Formula & Symmetry & Functional & Result \\
\hline
Ga$_3$Pt$_{12}$Co & P4/mmm, tetragonal & DFT (r2SCAN) & partial DOS of Co 3d states at E$_F$ per eV and Co atom 0.42; partial DOS of Pt 5d states at E$_F$ per eV and Pt atom 0.80; partial DOS of Ga 4s states at E$_F$ per eV and Ga atom 0.096; partial DOS of Ga 4p states at E$_F$ per eV and Ga atom 0.087 \\
ScCuRaS$_3$ & Cmcm, orthorhombic & r2SCAN + spin-orbit coupling & valence-band spin-splitting energy 0.00 meV; valence-band spin-splitting constant 0.00 eV Å; conduction-band spin splitting Δ$_c$ 0.00 meV; spin-splitting strength α in the conduction band 0.00 eV Å \\
C$_{18}$H$_{20}$CuN$_4$O$_6$ & P$\bar{1}$, triclinic & r2SCAN+rVV10 & effective mass of electrons at an angle of 13° to the crystallographic c axis 11 m₀; m$_e$* (14° from a*) 28 m₀ \\
CoBr$_2$·2H$_2$O & C2/m, monoclinic & r2SCAN+U+rVV10 & n-type DOS effective mass 28 m₀; 300 K effective density of conduction-band states N$_C$ 3.8e+21 cm^-3; gap to the next-higher conduction band in the same spin channel 0.39 eV; effective hole mass 1.1 m₀; m$_{dh}$* 4.6 m₀; effective density of states at the valence band edge at 300 K 2.5e+20 cm^-3 \\
nickel monosilicide & C2/m, monoclinic & DFT (r2SCAN) & average interband contribution to Im(ε) in the 800–2500 nm range 13 \\
BiAu$_4$Y & F$\bar{4}$3m, cubic & DFT (r2SCAN) & Fermi-level density of states 0.13 per eV per atom \\
Al$_2$MnI$_2$Cl$_6$ & C2/m, monoclinic & r2SCAN+U+rVV10 & normalized first moment of the occupied Cl 3p projected density of states about the VBM -2.50 eV \\
CaYbCN$_2$Cl$_2$ & Cm, monoclinic & r2SCAN + spin-orbit coupling & valence-band spin-splitting energy 11 meV; conduction-band spin splitting Δ$_c$ 2 meV \\
Sc2Br3Cl & C2/m & r2SCAN+rVV10 & hole effective mass parallel to the layers 4.6 m₀; m$_{dh}$* 3.2 m₀; effective density of states at the valence band edge at 300 K 1.4e+20 cm^-3; energy separation to the next valence band of the same spin 0.04 eV; ΔE to VB top of opposite spin 0.11 eV \\
TaNa$_3$SeS$_3$ & R3m, rhombohedral & r2SCAN+rVV10 & formation enthalpy -1.19 eV atom⁻¹ \\
ordered Zr$_{0.75}$Ti$_{0.25}$Bi & Pmmn, orthorhombic & r2SCAN+rVV10 & partial DOS of Zr 4d states at E$_F$ per eV and Zr atom 0.79; partial DOS of Ti 3d states at E$_F$ per eV and Ti atom 0.87; partial DOS of Bi 6s states at E$_F$ per eV and Bi atom 0.020; partial DOS of Bi 6p states at E$_F$ per eV and Bi atom 0.19 \\
AlW$_3$ & Cmcm, orthorhombic & DFT (r2SCAN) & color coordinate L* 79; CIELAB a* (+ red, − green) 0.00; CIELAB yellow-blue coordinate b* 2; C* 2 \\
RhFeTi$_6$ & I4/mmm, tetragonal & DFT (r2SCAN) & average interband contribution to Im(ε) in the 800–2500 nm range 41 \\
TlYSe$_2$O$_8$ & P$\bar{3}$m1, trigonal & DFT (r2SCAN) & minimum selenium–oxygen bond distance d$_{min}$ 1.61 Å; minimum yttrium–oxygen bond distance d$_{min}$ 2.22 Å; minimum thallium–oxygen bond distance d$_{min}$ 3.10 Å \\
BiK$_2$Cs$_4$As & P$\bar{6}$m2, hexagonal & r2SCAN+rVV10 & per-atom electron population of the occupied Cs(5p) states 6.0; normalized first moment of the occupied Cs 5p projected density of states about the VBM -9.93 eV; per-atom electron population of the occupied K(3p) states 6.0; normalized first moment of the occupied K 3p projected density of states about the VBM -14.99 eV; per-atom electron population of the occupied Bi(6s) states 1.8; normalized first moment of the occupied Bi 6s projected density of states about the VBM -8.93 eV \\
Ga$_5$Pd$_2$Mg$_5$ & C2/m, monoclinic & DFT (r2SCAN) & bare plasma frequency ω$_{pl}$ 5.60 eV; r.m.s. Fermi speed 8.95 ×10⁵ m/s; resistivity–mean free path product (ρλ) 15.0 ×10⁻¹⁶ Ω m²; ħω_p,min 4.75 eV; maximum plasma frequency 6.00 eV; product of bulk resistivity and mean free path (ρ$_{0λ}$) along the optimal axis 13.1 ×10⁻¹⁶ Ω m² \\